Computed values

Si dangling bond backed by two O and one Si near the SiO2/Si(111) interface, 1.4 Å into the amorphous SiO2 from interface 1, total charge 0, reaction: Si• + H2O → Si-OH + H
functional: r2SCAN+rVV10 + transition-state theory with a kT/h prefactor
remark: one path at one site in one model; the bonds that change differ from those named; the released atom ends up bonded, not free; an end point may not be fully relaxed; only one step of a longer route, starting from an intermediate; not checked against measurements
zero-point-corrected log10 of the reverse reaction rate in s⁻¹ at 125 °C: 5.9
zero-point-corrected log10 of the reverse reaction rate in s⁻¹ at 400 °C: 9.0

N vacancy in the interfacial region of pseudomorphic Al0.25Ga0.75N on GaN(0001), 3.5 Å into the Al0.25Ga0.75N from interface 1, the Ga face, (0001), of GaN against Al0.25Ga0.75N, total charge +1, reaction: the N vacancy + H2 → 2 H on its cations
functional: r2SCAN + transition-state theory with a kT/h prefactor
remark: one path at one site in one model; the H2 is bound to the site; not checked against measurements
zero-point-corrected log10 of the reverse reaction rate in s⁻¹ at 125 °C: -9.7
zero-point-corrected log10 of the reverse reaction rate in s⁻¹ at 400 °C: -0.2

Ge dangling bond with three Ge back-bonds in the near-interface region of Ge(001) covered by Al2O3, 0.7 Å into the Ge from interface 1, the upper (001) face of Ge against Al2O3, total charge 0, reaction: Ge-H + H′2 → Ge-H′ + HH′
functional: RPBE + transition-state theory with a kT/h prefactor
remark: one path at one site in one model; an end point may not be fully relaxed; more than one step, with one saddle converged; HSE06 and r2SCAN have different tops; not checked against measurements
zero-point-corrected log10 of the reverse reaction rate in s⁻¹ at 125 °C: 3.3
zero-point-corrected log10 of the reverse reaction rate in s⁻¹ at 400 °C: 7.5

an As dangling bond (backed by two Ga) near the interface of Al2O3 on As-terminated GaAs(001), 0.7 Å into the GaAs from interface 1, the upper As-terminated (001) face of GaAs against Al2O3, total charge 0, reaction: As-H + H′2 → As-H′ + HH′
functional: HSE06 + transition-state theory with a kT/h prefactor
remark: one path at one site in one model; an end point may not be fully relaxed; more than one step, with one saddle converged; not checked against measurements
zero-point-corrected log10 of the reverse reaction rate in s⁻¹ at 125 °C: 0.2
zero-point-corrected log10 of the reverse reaction rate in s⁻¹ at 400 °C: 5.7

Ga dangling bond backed by two As atoms and one O atom near the Al2O3 interface with the cation-terminated (001) face of In0.5Ga0.5As, 0.5 Å into the In0.5Ga0.5As from interface 2, the lower cation-terminated (001) face of In0.5Ga0.5As against Al2O3, total charge 0, reaction: among the atoms of Ga-H + H′2, a step that breaks In-H and H-H and forms Ga-H, In-O and H-H
functional: RPBE + transition-state theory with a kT/h prefactor
remark: one path at one site in one model; a more direct path may be much lower; not checked against measurements
zero-point-corrected log10 of the reverse reaction rate in s⁻¹ at 125 °C: 5.5
zero-point-corrected log10 of the reverse reaction rate in s⁻¹ at 400 °C: 8.8